Simulation summary

Q: What does DFT-r2SCAN give for a Si vacancy plus 2 H atoms near the interface of HfO₂ on an Si(001) substrate (depth 3.1 Å in the Si, upper (001) face against HfO₂, interface 1) (remark: one site in one model; a metastable level in HSE06; the passivant doesn't stay bonded at the defect; includes a wider rearrangement of the stack; its rebonding leaves an atom further out short of a bond; its depth differs with its charge; the same calculation in HSE06 missed its lab check)?
A: The (+4/+3) charge transition level above the Si VBM is 0.18 eV.